Relaxed structures from a DFT study of Ruddlesden-Popper Sr3Ti2O7 with 4 Pb for Sr in 2 formula units; lowest arrangement found, stress-free

They can include metastable forms, forms that only their symmetry keeps from distorting, and reference structures, such as a clean host or a free molecule. Many lattices were held, and may come from another functional. Learned potentials proposed many of the starting structures, and made any amorphous part.

A crystal, started in the Ruddlesden–Popper n = 2 structure (Pb2SrTi2O7), relaxed in PBEsol with the lattice free:
{"group": "P-1", "cell": {"a": 5.594, "b": 5.594, "c": 10.379, "alpha": 93.68, "beta": 101.22, "gamma": 92.27}, "sites": [["O", "2i", 0.0423, 0.0511, 0.687], ["O", "2i", 0.0712, 0.5467, 0.6838], ["O", "2i", 0.1289, 0.1728, 0.1179], ["O", "2i", 0.2544, 0.253, 0.5], ["O", "2i", 0.3632, 0.3206, 0.8822], ["O", "2i", 0.4316, 0.4721, 0.3074], ["O", "2i", 0.4546, 0.9791, 0.3151], ["Pb", "2i", 0.0561, 0.7528, 0.1158], ["Pb", "2i", 0.446, 0.7452, 0.8804], ["Sr", "2i", 0.2528, 0.7471, 0.4984], ["Ti", "2i", 0.1612, 0.2404, 0.3099], ["Ti", "2i", 0.3354, 0.2566, 0.691]]}
